Computed values

Compound & Symmetry & System & Theory & a-axis length [angstrom] & Lattice constant c [angstrom] & Mass density [g/cc] & ⟨d$_{NN}$⟩ [angstrom] & Shortest Mg–neighbor distance in the first coordination shell [angstrom] & Distance from Mg to its farthest first-shell neighbor [angstrom] \\
\hline
MgZnSSe & P3m1 & +1% isotropic strain within the (0001) plane & PBE & 4.078 & 26.29 & 3.521 & 2.456 & 2.462 & 2.593 \\